First-principles data

formula; space group; system; method; result
Ti₂RhAl₃; P3m1, No. 156; -; rSCAN; V/N 15.8 Å^3/atom
Mg5ZnO6; P4/mmm; at 6 GPa; r²SCAN; "mean κ_lat (T = 300 K) 30.71 W/m-K; lattice contribution to the thermal conductivity normal to the c axis at 300 K 35.70 W/m-K; c-axis lattice thermal conductivity at 300 K 20.73 W/m-K; κl,avg (300 K, no isotope scattering) 32.88 W/m-K"
CuGaSeTe; I2₁2₁2₁, No. 24; +1.6% biaxial strain in the (100) plane; GGA-PBEsol; "E_strain 2.885 meV per atom; ⟨σ∥⟩ (tension positive) 1.171 GPa"
NbWSSe₃; P3m1, No. 156; -1.6% biaxial strain in the (0001) plane; r2SCAN+rVV10; DOS within ~0.2 eV of EF 0.490 states/eV per atom